Compound	Symmetry	System	Theory	Remark	Mode-averaged phonon scattering rate at 2 THz due solely to defect-induced mass disorder [ns⁻¹]	Mode-averaged phonon scattering rate at 3 THz due solely to defect-induced mass disorder [ns⁻¹]	Mode-averaged phonon scattering rate at 4 THz due solely to defect-induced mass disorder [ns⁻¹]	Mode-averaged phonon scattering rate at 6 THz due solely to defect-induced mass disorder [ns⁻¹]	Mode-averaged phonon scattering rate at 8 THz due solely to defect-induced mass disorder [ns⁻¹]	Mode-averaged phonon scattering rate at 12 THz due solely to defect-induced mass disorder [ns⁻¹]
4H-SiC	P63mc	V on Si's site, 4H polytype, quasi-cubic (k) Si site, charge -1, 2 unpaired electrons, no free-carrier scattering, 1e20 defects/cm³	r²SCAN + T-matrix and Boltzmann transport	this method missed its lab check on dopants that give free carriers; leaves out scattering by the defect's spin or reorientation	0.050	0.29	1.1	11	77	37